Computed values

With DFT (PBEsol), we obtain for Na$_3$Pt$_4$B$_2$ (sodium platinum boride) (Amm2, #38) a calculated density of 9.39 g/cm³ and an electronic DOS g(E$_F$) of 0.12 per eV per atom. With DFT (r2SCAN), we obtain for CuPSe (C222$_1$, #20) a calculated density of 4.99 g/cm³, a formation energy with respect to competing phases of 40 meV per atom and a crystal binding energy relative to isolated atoms of 3.42 eV per atom.